{"compound": "short-circuited Mo(110)/Hf0.5Zr0.5O2(001)/Mo(110) capacitor with a polar Pca2_1 film", "system": "8 cation layers thick, ordered alloy, bcc Mo strained to match the film, abrupt interfaces, single domain, polarization relative to cubic fluorite, 1/2 extra F per outermost cation at the top interface, P pointing toward that interface", "method": "TASK on r2SCAN+rVV10 geometries", "remark": "not checked against measurements", "shift of the top interface's electron barrier from the stoichiometric interface's [eV]": 0.38}
{"compound": "short-circuited W(110)/Hf0.5Zr0.5O2(001)/W(110) capacitor with a polar Pca2_1 film", "system": "8 cation planes thick, ordered alloy, bcc W strained to fit the film, single domain, polarization counted from cubic fluorite, with Si in place of all the outermost cations at its top interface, polarized toward the top interface", "method": "r2SCAN+rVV10", "remark": "not checked against measurements", "shift of the top interface's electron barrier from the stoichiometric interface's [eV]": -0.68}